{"compound": "β-Ga2O3", "space_group": "C2/m, monoclinic", "system": "argon interstitial", "method": "r2SCAN meta-GGA", "Bader charge of the Ar atom in charge state 0 [e]": -0.06}
{"compound": "doubly H-occupied O vacancy in amorphous indium gallium oxide (In/Ga = 1/5)", "system": "averaged over sites", "method": "HSE06 (relaxed in HSE06)", "remark": "a learned potential made the glass; not checked against measurements", "Ea,min of a single metal-to-metal H hop, q = 0 [eV]": 0.99, "min. single-hop barrier (2 metal-bound H → 1 metal-bound H + OH, charge 0) [eV]": 1.24, "minimum single-hop activation energy for 2 M–H → H2 (q = 0) [eV]": 1.54}
{"compound": "reaction Al(N(CH3)2)2* → Al(N(CH3)2)* + N(CH3)2* on Al-terminated θ-CuAl2(001) precovered with 13.7 O per nm²", "system": "surface cell area 1.46 nm²", "method": "r2SCAN+rVV10//rev-vdW-DF2", "remark": "the same calculation in rev-vdW-DF2 missed its lab check on clean surfaces' barriers; the surface itself rearranges; the layer rearranges into a lower form than its reference; the layer has a lower arrangement that the search missed; the saddle has no imaginary mode on a rigid slab; may include a further rebuilding of the surface", "reverse barrier referenced to the products adsorbed separately [eV]": 0.60}
{"compound": "amorphous In-Ga-Zn oxide (In:Ga:Zn = 2:1:1)", "system": "O atom (bonded to 1 In, 1 Ga and 2 Zn at 1.97 to 2.25 Å), defect-free, quenched sample 7", "method": "LAK on r2SCAN geometries", "remark": "such values missed their lab check; a learned potential made the glass; the sign means little, as η is near 1", "electric quadrupole coupling constant C_Q of the O-17 nucleus [MHz]": -2.20}
{"compound": "neutral complex [Zn(H3SiO4)(OH)(H2O)4] in water", "system": "octahedral, singlet, ligand bound by 1 O, protonated at O ×3; ligand, in any protonation state: silicate", "method": "ωB97M-V/SMD//B3LYP-D4 with no outer waters", "Wiberg bond order of the Zn–O bond to the ligand": 0.15, "Wiberg bond order of the Zn–hydroxide bond": 0.18, "lowest Zn–O(H2O) WBI": 0.08, "max. WBI(Zn–OH2)": 0.09}
{"compound": "perovskite GdScO3", "system": "(001) film at -1% biaxial strain, space group P21/m, pseudocubic axes a ≤ b", "method": "DFT (PBEsol)", "remark": "the same calculation in r2SCAN+rVV10 missed its lab check; r2SCAN+rVV10 missed a lab check of how strain shifts anatase's soft mode", "soft-mode frequency ωs in the a direction [cm⁻¹]": 169, "soft TO mode frequency for E ∥ b [cm⁻¹]": 126, "polar soft-mode frequency ωSM along c [cm⁻¹]": 169, "proportion of the ionic dielectric response along a arising from the soft phonon": 0.25, "relative contribution of the soft mode to the lattice dielectric constant along b": 0.58, "relative weight of the soft mode in the phonon part of the permittivity (E ∥ c)": 0.30}
{"compound": "Al(C2H5)3 + HI → Al(C2H5)2I + C2H6 (gas-phase protonolysis)", "method": "CCSD(T)//ωB97X-D3(BJ)", "remark": "the same calculation in ωB97M-V missed its lab check on activation energies; its basis overbinds saddles with such heavy atoms, so the barrier is probably too low", "298 K activation enthalpy for the singlet channel measured from the separated-reactant asymptote [kJ/mol]": -7.0}
{"compound": "BF3 on Ru(0001)", "method": "rev-vdW-DF2", "F–B bond distance in the adsorbate [angstrom]": 1.32}
{"compound": "γ-MoC", "method": "rev-vdW-DF2", "highest phonon wavenumber, LO-TO splitting not included [cm⁻¹]": 723, "zero-point energy [eV/atom]": 0.081, "S_vib at 298 K per mole of formula units [J/(mol K)]": 27.1}
{"compound": "Si40O70 model of amorphous SiOₓ with x = 1.75", "system": "reaction Si-O + NH3 → Si-NH2 + H-O of one molecule with one Si-O bond, one site picked for a low-lying product, d(Si–O) = 1.63 Å, ∠Si–O–Si = 139°, attacked Si bound to 4 O, leaving O to 2 Si", "method": "PBE0-D3(BJ) on r2SCAN+rVV10 geometries", "remark": "the glass is a bond-switching model", "calculated band gap Eg at Γ of the pristine host (no molecule present) [eV]": 6.37, "calculated supercell band gap at Γ with the unreacted molecule nearby [eV]": 6.16, "calculated E_LUMO − E_HOMO at Γ for the TS cell [eV]": 6.13, "calculated HOMO–LUMO gap of the product cell at Γ [eV]": 6.36}
{"compound": "Al2O3/Ga-terminated GaSb(001)", "system": "mean line of the regular Sb atoms inside the GaSb in a stack", "method": "HSE06 ΔSCF", "remark": "one small model of the interface", "Sb 3d binding energy measured from the GaSb valence-band maximum minus that of gaseous SbH3 measured from the vacuum level [eV]": -7.69}
{"compound": "V_O in a-In-Zn-O (In:Zn = 2:1)", "method": "DD-PBE0", "remark": "a learned potential made the glass; not checked against measurements; some of its traps are shallow in r2SCAN, and may ionise in a larger cell", "standard deviation over samples of the +2/0 transition level, between each charge's most stable site [eV]": 0.15}